Computed values

As measured, Mn3Ge (D0_22, I4/mmm) has a saturation moment per atom of 0.23 μB (298 K, composition Mn3.4Ge). We ran LAK on hexagonal Mn3Ge (P63/mmc) and found that its net magnetic moment is 2.7 μB per atom. When Cd₂Pb₂SeTe₃ (Amm2, orthorhombic) is calculated with MACE-MPA-0 (machine-learned potential), the lowest optical phonon at the zone centre (negative if imaginary) is 18.44 cm⁻¹. We ran HISS+SOC on Ag₂CdGeS₂Se₂ (Fmm2, orthorhombic) and found that its theoretical band gap is 1.5 eV. We ran MACE-MPA-0 (machine-learned potential) on SrSn2NiF8 (P2/m) (remark: without LO-TO splitting) and found that its highest zone-center phonon frequency is 382 cm⁻¹.